{"compound": "La3Fe5TiO14 (lanthanum iron titanium oxide)", "space_group": "P321", "method": "PBE+U", "cell parameter a [angstrom]": 8.294, "c lattice constant [angstrom]": 5.235}
{"compound": "KLaZr2O6 (potassium lanthanum zirconium oxide)", "space_group": "P4/mmm", "method": "SevenNet-0 (machine-learned potential)", "polycrystalline shear modulus in the Voigt-Reuss-Hill approximation [GPa]": 77.91, "VRH Young's modulus [GPa]": 201.0, "c11 [GPa]": 283.0, "c12 [GPa]": 79.21, "c13 [GPa]": 99.69, "c33 [GPa]": 316.1}
{"compound": "ordered Ge0.5Si0.5O2", "space_group": "P21/c", "system": "+0.75% [001] uniaxial strain", "method": "rigid-ion Morse (force field)", "average volume per atom [Å³ per atom]": 8.9}
{"compound": "CoAuC2Se2", "space_group": "Pc", "system": "ε_biax = -1.5% in the (001) plane", "method": "DFT (PBE)", "maximum first-shell bond length around carbon [angstrom]": 2.207, "out-of-plane strain ε_⊥ for the (001) orientation [%]": 0.645}
{"compound": "Sn3WO8 (tin tungsten oxide)", "space_group": "P2", "method": "DFT-LDA", "remark": "doubtful: it includes the strain energy of another functional's geometry", "E_f [eV/atom]": -2.04}
{"compound": "Ru2CoAl3 intermetallic", "space_group": "Pmmm", "method": "PET-OMat-S (machine-learned potential)", "polycrystalline shear modulus in the Voigt-Reuss-Hill approximation [GPa]": 103.9, "VRH Young's modulus [GPa]": 262.9}
{"compound": "AsTaTe4", "space_group": "Cmmm", "system": "at 2 GPa", "method": "DFT-LDA", "remark": "doubtful", "near-Fermi-level density of states (DOS, window half-width ≈ 0.2 eV) [states/eV per atom]": 0.390}
{"compound": "TiSi2C3", "space_group": "P3m1", "system": "+3% [0001] uniaxial strain", "method": "DFT (PBE)", "cell parameter a [angstrom]": 3.150, "c lattice constant [angstrom]": 16.21, "D_calc [g/cm3]": 3.341, "mean nearest-neighbor separation [angstrom]": 1.940, "minimum distance from C to its nearest neighbors [angstrom]": 1.909, "maximum first-shell bond length around carbon [angstrom]": 2.145}
{"compound": "MnNiAs", "space_group": "Pmm2", "method": "DFT (PBEsol)", "D_calc [g/cm3]": 8.265, "mean nearest-neighbor separation [angstrom]": 2.344, "cell parameter a [angstrom]": 3.545, "length of lattice vector b [angstrom]": 3.608, "c lattice constant [angstrom]": 5.923, "mean first-shell distance at the Ni site [angstrom]": 2.567}
{"compound": "zinc-blende CdS", "space_group": "F-43m", "system": "+2% uniaxial strain along [111]", "method": "MS2", "lowest Γ-point phonon frequency excluding acoustic modes (imaginary reported as negative) [cm⁻¹]": 227.9}
{"compound": "Hf3TiO8", "space_group": "P-4m2", "method": "PET-OMat-S (machine-learned potential)", "average volume per atom [Å³ per atom]": 11.0}
{"compound": "FeNi3B4 (iron nickel boride)", "space_group": "Pm", "system": "sheared by +5.4% between the [010] and [001] axes", "method": "DFT (PBEsol)", "mean nearest-neighbor separation [angstrom]": 1.926, "minimum distance from B to its nearest neighbors [angstrom]": 1.768, "maximum first-shell bond length around boron [angstrom]": 1.826}
{"compound": "beta-germanium nitride", "space_group": "P63/m", "system": "P63/m symmetry prior to optimization", "method": "PBE+D3(BJ)", "energy difference ΔE with respect to the I-43d phase [meV per atom]": -39.42}
{"compound": "TaVSe5 (tantalum vanadium selenide)", "space_group": "I4mm", "system": "pressure: 1 GPa", "method": "DFT (PBE)", "near-Fermi-level density of states (DOS, window half-width ≈ 0.2 eV) [states/eV per atom]": 0.649}
{"compound": "NbMoRuCo intermetallic", "space_group": "Pmmm", "method": "DFT (PBEsol)", "cell parameter a [angstrom]": 3.696, "length of lattice vector b [angstrom]": 3.857, "c lattice constant [angstrom]": 3.918, "D_calc [g/cm3]": 10.37, "mean nearest-neighbor separation [angstrom]": 2.671, "minimum distance from Co to its nearest neighbors [angstrom]": 2.671}
{"compound": "TiPt2Se6 (titanium platinum selenide)", "space_group": "P-3m1", "method": "PBE+D3(BJ)", "near-Fermi-level density of states (DOS, window half-width ≈ 0.2 eV) [states/eV per atom]": 0.278}